{"compound": "(101) surface of α-cristobalite SiO₂ with 4.9 Q³ silanols/nm²", "system": "band of the O-H stretch of weakly hydrogen-bonded OH bonded to Si (the higher in wavenumber of 2 such; one mode per cell) at the reacting site before the step O-HfI3* + H → O-HfI2* + HI (earlier: HfI4 binds at O-H and loses I as HI), simulation cell of 1.6 nm²", "method": "rev-vdW-DF2", "remark": "such values missed their lab check in r2SCAN+rVV10", "harmonic wavenumber [cm-1]": 3568}